Calculated properties

1. amorphous SiOₓ with x = 1.5 (modelled as Si44O66), one Ar atom, at one cell's bottleneck, in a ring of 6 Si and 6 O atoms, centred 1.95 Å from the nearest atom of the undisturbed glass, closest contact Ar to O 2.48 Å: rev-vdW-DF2 on r2SCAN+rVV10 geometries (remark: not checked against measurements; the glass is a bond-switching model) energy barrier for permeation from the gas phase to the highest saddle point on the most favourable path through the glass 2.13 eV, E_TS − E_min for diffusion (TS: highest point of the easiest path through the glass, min: lowest-energy site) 2.42 eV
2. reaction iPr-amd* → CH3CH(CH3)NC(CH2)NCH(CH3)CH3* + H* on Al/Cu-terminated η2-CuAl(001) (axes b < c < a), iPr-amd: N,N'-diisopropylacetamidinate: optB88-vdW//rev-vdW-DF2 (remark: the same calculation in rev-vdW-DF2 missed its lab check) activation energy (E_a) relative to the adsorbed reactant state 1.43 eV
3. porous low-k organosilicate glass (SiCOH) with two methyl groups per three Si atoms (simulated as Si₂₇C₁₈O₄₅H₅₄), reaction Si-CH3 + CH3OH → Si-OCH3 + CH4 of one molecule with one Si-CH3 bond, one representative 1.84 Å Si–C bond, first shell of attacked Si: 3 O + 1 C, of leaving C: 3 H + 1 Si at 111°, 111° and 111° from the bond, values at the reaction saddle point: r2SCAN+rVV10 (remark: the glass is a bond-switching model) imaginary frequency (rest of the glass fixed) 1098 1/cm, Si–C distance (attacked atom to leaving atom) 2.21 Å, Si···O separation of the attacked centre and the guest molecule's O 1.84 Å, distance between the attacking molecule's oxygen and the transferring hydrogen 1.22 Å, leaving C–transferred H separation 1.36 Å
4. bare, distorted (100) surface of cubic TaN, surface N atom (bonded to 4 Ta, and to Zn of the adsorbate; 0.2 Å above the adsorbate-free surface's top heavy atom) beside intact adsorbed ZnEt2, adsorbed at a surface density of 0.65 × 10¹⁴ per cm²: PBEsol ΔSCF on r2SCAN+rVV10 geometries (remark: its lab check passed, but had no case like this; the thin slab distorts; the surface is metastable, as it has a lower form; the slab is probably too thin, so it may be 0.4 eV off) N 1s binding energy (referenced to the Fermi level, calibrated to one measured line) 397.95 eV, N 1s chemical shift referenced to the substrate's own N 1s line -0.69 eV
5. amorphous indium-zinc oxide (5:1 In:Zn), O atom (bonded to 4 In; 3.33 Å from the defect) at an O vacancy (charge 0; the missing O was bonded to 3 In; nearest metals In at 1.7 Å, In at 1.8 Å, In at 2.1 Å, In at 3.5 Å and In at 3.8 Å): HSE06 on r2SCAN geometries (remark: such values missed their lab check; a learned potential made the glass; it may ionize in a larger cell) ¹⁷O quadrupole coupling constant (C_Q) -2.56 MHz
6. alpha-cristobalite SiO₂ (101) surface bearing 4.9 F per square nanometre, ligand transfer F* + Sn(CH3)4 → CH3* + SnF(CH3)3, which hands CH3 to a top Si atom (originally bonded to 3 O and 1 F), surface area of 1.63 nm² per cell: r2SCAN+rVV10 (remark: not checked against measurements) adsorption energy before reaction (negative if bound) -0.42 eV, E_rxn, isolated reactants to isolated products 0.24 eV, reaction energy from the separated reactants to the adsorbed products, before desorption -0.34 eV, E_des of the gaseous product 0.58 eV
7. gas-phase dissociative ionization e⁻ + Y(NMe2)2(OH) → Y(NMe2)(OH) + NMe2⁺ (rearranged) + 2 e⁻: PBE0-D3(BJ)//ωB97X-D3(BJ) (remark: not checked against measurements) thermodynamic threshold energy at 0 K 9.23 eV
8. adsorbate-free Ta(110), C atom (in C2H6Ga; bonded to 3 H and Ga, and to Ta of the surface) of the adsorbed product of the step GaMe3 → GaMe2* + Me*, adsorbed at a surface density of 0.81 × 10¹⁴ per cm²: r2SCAN ΔSCF on r2SCAN+rVV10 geometries (remark: not checked against measurements; the product may have lower forms) work-function-corrected C 1s BE shift (adsorbate-free surface Φ added) relative to C coordinated to 3 H and one Ga in trimethylgallium (TMG) vapor -1.06 eV, initial-state part of the C 1s shift (relative to C bonded to 3 H and Ga in gaseous GaMe3, after adding the adsorbate-free surface's work function) 1.91 eV, final-state (screening) part of the C 1s shift (relative to C bonded to 3 H and Ga in gaseous GaMe3, after adding the adsorbate-free surface's work function) -2.97 eV
9. tetragonal rutile tin dioxide, zinc–vacancy complex (Zn_{Sn}–v_{O}), charge +1, spin 1/2, about Cs symmetry, nucleus: Sn with 6 O at 2.01 to 2.08 Å, 4.72 Å from the atom with the most spin: DD-PBE0 on HSE06 geometries (remark: the isotropic part lacks core polarization) isotropic component of the tin-119 hyperfine tensor 12.8 MHz, ¹¹⁹Sn dipolar hyperfine coupling T (A∥ = a_iso + 2T) 0.31 MHz
10. wurtzite AlN (P63mc), Y on Al's site next to a vacancy of Al, charge 0, spin 3/2, about Cs symmetry, nucleus: Al with 4 N at 1.82 to 1.89 Å, 3.19 Å from the atom with the most spin, mean of 2 alike: PBEsol on HSE06 geometries (remark: the isotropic part lacks core polarization) ²⁷Al Fermi contact coupling A_iso -6.75 MHz, axial part b of the aluminum-27 hyperfine interaction (A∥ = A_iso + 2b) 0.35 MHz
11. cuprite (cuprous oxide), sodium–hydrogen complex (Na_{Cu}–Hᵢ), lowest formation energy configuration for each q: DFT-HSE06 (remark: the supercell may bias an open shell's anisotropy; not checked against measurements) biaxial strain coefficient of the defect formation energy ((001) plane, tensile positive), lowest value over all orientations, charge state 0 -36 meV/%, max. slope of formation energy vs. (001) biaxial tensile strain across orientational variants of the defect, charge 0 8 meV/%, minimum ∂E_form/∂ε over orientations, uniaxial tension along [110] with lateral relaxation, charge state 0 -22 meV/%, highest slope of formation energy vs. tensile strain among defect orientations, uniaxial stress along [110], charge 0 18 meV/%
12. amorphous In-Ga-Zn oxide (In:Ga:Zn = 1:3:6), O atom (bonded to 1 Ga and 3 Zn; 2.77 Å from the defect) at an O vacancy holding two H (charge 0; as two H on metals; the missing O was bonded to 2 Ga and 1 Zn; nearest metals Ga at 1.8 Å, Ga at 1.9 Å, Zn at 2.5 Å, Ga at 2.6 Å and Zn at 3.2 Å): DFT-r2SCAN (remark: such values missed their lab check; a learned potential made the glass; the sign means little, as η is near 1) ¹⁷O quadrupole coupling constant (C_Q) 3.61 MHz, quadrupole asymmetry parameter η 0.96
13. elementary step CoCl₂* → CoCl* + Cl* over Al/Co-terminated CoAl(110) with 14.3 Al adatoms per nm², in-plane cell area 0.91 nm²: RPBE//rev-vdW-DF2 (remark: the clean surface's value is doubtful) coverage-induced shift of the transition-state energy from its clean-surface value, both relative to the gas phase -1.43 eV
14. N_O near the a-HfO₂/a-In₃GaZn₂O₈ interface, z = 2.6 Å into amorphous In₃GaZn₂O₈, with z = 0 at interface 1: HISS (remark: one site in one model; a metastable level in HSE06; the same calculation in HSE06 missed its lab check) (0/-1) charge transition level above the VBM of amorphous In₃GaZn₂O₈ 1.83 eV
15. MgZnO2 (Pmc21), Re on Mg's site, an ordered alloy: r2SCAN with HSE06 band edges (remark: spin-orbit coupling matters here, and is left out; less sure for a partly filled d or f shell; an unsure finite-size correction; the host's gap may be too narrow) (+4/+3) charge transition level above the VBM 0.67 eV, (+4/+3) charge transition level below the CBM 3.20 eV, (+3/+2) charge transition level above the VBM 2.01 eV, (+3/+2) charge transition level below the CBM 1.85 eV
16. perovskite SrZrO₃/BaZrO₃ (111) superlattice, 1 and 1 cation planes in turn, stress-free, space group Pmn21: r2SCAN+rVV10 (remark: not checked against measurements) mean distance between strontium and its coordinating neighbours 2.749 Å, minimum Sr bond distance d_min 2.577 Å, Sr effective coordination number 8.5, largest Sr displacement magnitude u_max from ideal positions 0.14 Å, mean distance between barium and its coordinating neighbours 2.885 Å, minimum Ba bond distance d_min 2.675 Å
17. reaction Cu(P(CH3)3)(acac)* → Cu(P(CH3)3)* + acac* on Al-terminated θ-CuAl2(001) precovered with 1.6 acac per nm², 1.83 nm² cell, acac: acetylacetonate: harmonic transition-state theory on r2SCAN+rVV10//rev-vdW-DF2 (remark: the same calculation in rev-vdW-DF2 missed its lab check on clean surfaces' barriers; the surface itself rearranges; an adsorbed state may be short-lived; it may split as it lands; the layer rearranges into a higher form than its reference, and a lower one may exist; only an estimate, as no saddle converged; may be too fast, as any rise to the separated fragments isn't counted) log₁₀ of the forward rate constant k_f (s⁻¹) at 200 °C 9.7, log₁₀ of the forward rate constant k_f (s⁻¹) at 300 °C 10.2, log₁₀ of the forward rate constant k_f (s⁻¹) at 400 °C 10.5
18. O dangling bond (backed by one Al) with added H near the interface of amorphous Al2O3 on monolayer WSe2, z = 1.0 Å into amorphous Al₂O₃, with z = 0 at interface 2: HSE06+D3(BJ) (remark: one site in one model; a nearby site is lower; a lower state of another sort isn't counted; includes a wider rearrangement of the stack; the defect moves or rebonds away from this site; a lower structure may be missing; not checked against measurements) binding energy (positive if bound) relative to interstitial H 4.8 Å into the amorphous Al2O3 (Fermi level at the VBM of monolayer WSe2) 1.81 eV, binding energy (positive if bound) relative to interstitial H 4.8 Å into the amorphous Al2O3 (Fermi level at mid-gap of monolayer WSe2) 1.81 eV, binding energy (positive if bound) relative to interstitial H 4.8 Å into the amorphous Al2O3 (Fermi level at the CBM of monolayer WSe2) 1.37 eV
19. Ge₄Se₃S (P-1), interstitial lithium atom (Liᵢ), ordered alloy: r2SCAN+rVV10 Q_Bader(Li), q = +1 0.87 e
20. amorphous gallium-zinc oxide (5:1 Ga:Zn), O atom (bonded to 3 Ga; 2.51 Å from the defect) at an O vacancy (charge +2; the missing O was bonded to 3 Ga; nearest metals Ga at 2.2 Å, Ga at 2.3 Å, Ga at 2.4 Å, Ga at 2.9 Å and Ga at 3.3 Å): DFT-r2SCAN (remark: not checked against measurements; a learned potential made the glass; without the cell's charged background, about 0.2 eV higher per unit of positive charge; with the core hole its sign may differ) O 1s binding energy shift in the initial-state approximation, relative to the O mean in the pristine film 1.18 eV, initial-state ΔBE(O 1s) vs. the same atom without the defect 0.72 eV
21. the aqueous conversion of [Ca(NH2OH)(OH)(H2O)6]⁺ (dodecahedral, singlet, ligand bound by 1 amine N, protonated at O on N) to [Ca(NH2O)(H2O)6]⁺ (capped trigonal prismatic, singlet, ligand bound by 1 O on N), balanced by liquid water; ligand, in any protonation state: hydroxylamine: r2SCAN-D4/SMD//B3LYP-D4 with no outer waters (remark: not checked against measurements) ΔG⦵ at 25 °C -0.1 kJ mol⁻¹
22. the gas-phase dissociation Hf(OMe)3(OSiMe3) → Hf(OMe)2(OSiMe3) + OCH3: ωB97M-V//ωB97X-D3(BJ) (remark: not checked against measurements) bond strength (BDE, 0 K) 5.14 eV
23. monoclinic HfO2 (P21/c), La on Hf's site next to Sc on Hf's site, charge -1, spin 1/2, about C1 symmetry: PBEsol on HSE06 geometries (remark: this charge is never the stable one) summed spin population Σρ(Hf) -0.01 electrons, summed spin population Σρ(La) 0.03 electrons, summed spin population Σρ(O) 0.99 electrons, summed spin population Σρ(Sc) -0.01 electrons
24. gas-phase ligand exchange Ni(CH2CHCH2)Cp + SiF4 → NiCpF + SiF3CH2CHCH2: ωB97X-D3(BJ) S(products) − S(reactants) at 298 K and 1 bar 56.0 J/(mol K), change in zero-point energy on reaction -4.6 kJ mol⁻¹
25. amorphous gallium-zinc oxide (1:1 Ga:Zn), O atom (neighbours Ga at 1.92 Å (which has 4 O), Ga at 1.92 Å (4 O), Zn at 2.04 Å (5 O), Zn at 2.08 Å (4 O)), quenched, defect-free, sample ID 3: LAK ΔSCF on r2SCAN geometries (remark: not checked against measurements; a learned potential made the glass) ΔE_B(O 1s) with respect to the pristine-film O average 0.39 eV
26. perovskite-type PbTiO₃, (110) epitaxial film at a biaxial misfit strain of +2%, P1 phase: r2SCAN+rVV10 (remark: not checked against measurements) Ti effective coordination number 4.4, largest Ti displacement magnitude u_max from ideal positions 0.34 Å, largest O displacement magnitude u_max from ideal positions 0.03 Å
27. (001) surface of SnF₄, reaction Sn* + 4 F* + 2 CH3OH(g) → Sn vacancy + SnF2(OCH3)2(g) + 2 HF(g) at a top Sn atom (originally bonded to 6 F), surface area of 1.65 nm² per cell: RPBE//r2SCAN+rVV10 (remark: r2SCAN+rVV10 missed its lab check on which materials etch) overall energy of reaction per atom etched 2.04 eV
28. Ru(0001), with a quarter layer of O in hcp hollows (2×2), band of the bend of CH bonded to two C and Ru (mixed with the C-C stretch of CH bonded to two C and Ru; the 2nd highest in wavenumber of 7 such; 2 modes per cell) at the reacting site after the step RuCp2 → Ru(C5H5)* + C5H5*, 1.0 nm² cell: rev-vdW-DF2 (remark: such values missed their lab check in r2SCAN+rVV10; another conformer than in r2SCAN+rVV10; the product may have lower forms) harmonic vibrational frequency (intensity-weighted average) 1350 1/cm
29. interstitial O near the interface of SiO2 on the polar faces of GaN, 0.1 Å into the GaN from interface 1, the Ga face, (0001), of GaN against SiO2, bonded to 2 Si at charge 0, bonded to 2 Ga at charge -2: DFT-HSE06 (remark: one site in one model; this method missed its lab check) Fermi level position above the GaN VBM where the stable charge state changes between -1 and -2 2.17 eV, CTL (-1/-2) depth below the GaN CBM 1.04 eV, (-1/-2) charge transition level above the VBM of amorphous SiO₂ 3.22 eV, trap level (-1/-2) below E_C of a-SiO₂ 4.25 eV
30. Si-Br cleavage in Si(SiH₃)₃-Br by F⁻ (halogen-etched Si cluster model, aqueous), 1 M etchant, 2 more waters treated explicitly, associative channel: ωB97M-V/C-PCM//B3LYP-D4 (remark: this method missed its lab check; no saddle was found, so a constrained structure stands in for it; in ωB97M-V/SMD it lies below a neighboring minimum, so is no barrier from that side) ΔG‡(TS1) vs. separated reactants (Si–F formation, 25 °C) 29.2 kJ mol⁻¹
31. an O vacancy near the interface of HfO2 on GaN(0001), 2.1 Å into the amorphous HfO2 from interface 2, the N face, (000-1), of GaN against HfO2, at a site bonded to 3 Hf: DFT-HSE06 (remark: one site in one model) total spin magnetisation in charge state 0 0.00 Bohr magnetons, minimum hafnium–hafnium separation across the vacancy in the 0 charge state 3.10 Å
32. cubic boron arsenide (F-43m), interstitial calcium diffusion, path: the lowest for long-range travel, charge +2: DFT-r2SCAN (remark: not checked against measurements) diffusion energy barrier 2.31 eV, ΔV_m (> 0 if the migration barrier rises under compression) 3.1 Å3, strain derivative of the migration barrier for biaxial strain in the (001) plane (tensile positive) -42 meV/%, min. dE_m/dε over orientations (uniaxial stress ∥ [110], tensile ε > 0) -120 meV/%, maximum strain derivative of the migration barrier over orientations, uniaxial stress along [110] (tensile strain positive) 79 meV/%